Computed values

- tetragonal NaAgC$_{2}$ (P4/mmm): PBEsol+D3 directionally averaged hole effective mass (harmonic mean) 0.938 mₑ
- tetragonal BeCdHg$_{2}$Te$_{4}$ (I$\bar{4}$): DFT (PBEsol) directionally averaged hole effective mass (harmonic mean) 0.106 mₑ, modulus of rigidity (Hill average) 18.35 GPa, VRH Young's modulus 48.57 GPa, largest normal-mode wavenumber at the simulation cell's Brillouin-zone center 432.6 1/cm, mixing enthalpy with respect to I$\bar{4}$2m BeCd$_{3}$Te$_{4}$ and I$\bar{4}$2m BeHg$_{3}$Te$_{4}$ 1.064 meV/atom, Poisson's ratio (Hill) 0.323
- triclinic SrCaAs$_{2}$P$_{4}$ (P1): OFR2 directionally averaged hole effective mass (harmonic mean) 0.444 mₑ, mixing enthalpy with respect to P$\bar{1}$ CaAsP$_{2}$ and P$\bar{1}$ SrAsP$_{2}$ 6.719 meV/atom
- BaSrGa4Te8 (C222): GLLB-SC (remark: doubtful) directionally averaged hole effective mass (harmonic mean) 0.606 mₑ
- K2Cd2STeSe (Cm): OFR2 (remark: doubtful) directionally averaged hole effective mass (harmonic mean) 0.558 mₑ
- trigonal In$_{2}$TeSe (P$\bar{3}$m1): TASK directionally averaged hole effective mass (harmonic mean) 0.311 mₑ
- monoclinic Mg$_{2}$MnCl$_{6}$ (C2/m): vdW-DF-C09 (remark: doubtful) directionally averaged hole effective mass (harmonic mean) 1.560 mₑ
- rhombohedral Ca$_{2}$AuO$_{2}$Br (R$\bar{3}$m): MGGAC (remark: doubtful) directionally averaged hole effective mass (harmonic mean) 3.026 mₑ
- monoclinic SrTcO$_{3}$ (C2/m): r2SCAN+D3(BJ)-ATM (remark: doubtful) directionally averaged hole effective mass (harmonic mean) 2.279 mₑ
- tetragonal Sr$_{5}$Bi$_{2}$O$_{2}$ (P4/mmm): DFT (PBEsol) directionally averaged hole effective mass (harmonic mean) 0.163 mₑ, modulus of rigidity (Hill average) 25.99 GPa, VRH Young's modulus 65.63 GPa, elastic stiffness c11 73.25 GPa, elastic stiffness c12 48.27 GPa, elastic stiffness c13 21.60 GPa
- monoclinic CaOBr (C2/m), free-standing 2D crystal, 1L: rVV10 directionally averaged hole effective mass (harmonic mean) 0.797 mₑ
- monoclinic CuSbSTe (C2/m): r2SCAN+D3(BJ) (remark: doubtful) directionally averaged hole effective mass (harmonic mean) 0.241 mₑ